First-principles data

Ba8MgZn2 in C2/m | r2SCAN | magnetisation: 0.027 T | spin polarisation at Fermi level: 14 %
NaTlNpF6 in P-31c | r2SCAN+U | magnetisation: 0.19 T
Rb₃WF₆ in P4/mnc | r2SCAN+U | magnetisation: 0.18 T
TlCeP₂S₆ in P2₁/c | r2SCAN | magnetisation: 0.047 T